First-principles data

1. (110) BiHgBaRb surface [F-43m], 11.9 Å film: MS-PBEl calculated band gap 0.82 eV
2. (10-10) Rh4VMg3 surface [R-3m], 3.7 Å film: GGA-PBEsol calculated band gap 0.00 eV